r²SCAN predicts that the (2 0 -1) face of Fe3Mn2 (space group C2/c) has a surface energy of 2.0 J/m².

r²SCAN gives the (1 3 -2) face of GaNbTi3Ge7 (space group C2) a surface energy of 1.5 J/m².

r²SCAN gives the (2 1 1) face of Ga4CaBaO8 (space group Imm2) a surface energy of 1.3 J/m².

r²SCAN gives the (015) surface of VNiRh (space group Imm2) a surface energy of 2.5 J/m².

r²SCAN predicts that the (001) surface of Bi2CdO4 (space group I4/mmm) has a surface energy of 0.1 J/m².

r²SCAN gives the (110) surface of RbIn31 (space group I4/mmm) a surface energy of 0.3 J/m².

r²SCAN predicts that the (1 3 1) face of Sm3Si2B12 (space group Cmmm) has a surface energy of 1.6 J/m².

r²SCAN predicts that the (1 1 0) face of Ac3O6B (space group Cmc21) has a surface energy of 0.6 J/m².

r2SCAN+rVV10 gives the (1 1 2) face of GaInCu2S4 (space group I-4) (remark: may be polar) a surface energy of 0.8 J/m².

r²SCAN predicts that the (1 1 0) face of WAlBaNaO6 (space group F-43m) (remark: may be polar) has a surface energy of 3.1 J/m².

r²SCAN gives the (0001) face of Bi3InZr5 (space group P63/mcm) a surface energy of 1.2 J/m².

r²SCAN predicts that the (101) surface of MgZn2Te3 (space group Cc) has a surface energy of 0.3 J/m².

r2SCAN+rVV10 gives the (010) surface of KV3Te3 (space group P-1) a surface energy of 0.3 J/m².

r²SCAN predicts that the (1 1 0) face of Be5Os (space group F-43m) has a surface energy of 2.1 J/m².

r²SCAN gives the (2 1 0) face of cubic double perovskite strontium aluminum tantalate a surface energy of 1.6 J/m².

r²SCAN gives the (1 1 -2) face of ScNdSrGeO6 (space group Pc) a surface energy of 1.3 J/m².

r2SCAN+rVV10 gives the (0 0 1) face of InPb5Cs6Br18 (space group P21) a surface energy of 0.2 J/m².

r2SCAN+rVV10 predicts that the (0001) face of Sb2Te (space group R-3m) has a surface energy of 0.2 J/m².

r²SCAN predicts that the (0 1 1) face of TiHf2O6 (space group P21/c) has a surface energy of 1.4 J/m².

r²SCAN gives the (11-1) surface of LuBiO4 (space group P2/c) a surface energy of 1.0 J/m².

r2SCAN+rVV10 gives the (1 0 1) face of GaNi4GeSi2 (space group Pm) (no spin) a surface energy of 2.1 J/m².

r2SCAN+rVV10 predicts that the (0 1 1) face of Rb2GeCl4 (space group P21212) has a surface energy of 0.2 J/m².

r²SCAN gives the (10-11) face of Ge23WN32 (space group R-3m) (remark: may be polar) a surface energy of 1.6 J/m².

r2SCAN+rVV10 gives the (2 1 1) face of L12 Ni3Ge a surface energy of 2.5 J/m².

r²SCAN gives the (21-31) surface of BaPt4Cu (space group P-6m2) a surface energy of 1.5 J/m².

r²SCAN gives the (10-11) face of Hf15Zn16PbO48 (space group R3) (remark: may be polar) a surface energy of 1.7 J/m².

r²SCAN predicts that the (0 0 1) face of γ′-vanadia (space group Pnma) has a surface energy of 0.3 J/m².

r²SCAN predicts that the (01-12) face of SnMnCoF6 (space group R3) (remark: may be polar) has a surface energy of 0.5 J/m².

r²SCAN gives the (1 2 0) face of Ga2CuPN4 (space group Pmn21) a surface energy of 1.6 J/m².

r²SCAN gives the (0 2 -1) face of Be8Se8O33 (space group P1) a surface energy of 0.5 J/m².

r²SCAN gives the (1 0 1) face of Al2AuTi (space group P4/mmm) a surface energy of 1.8 J/m².

r²SCAN predicts that the (1 1 2) face of TaSrO3 (space group I4/mcm) has a surface energy of 1.2 J/m².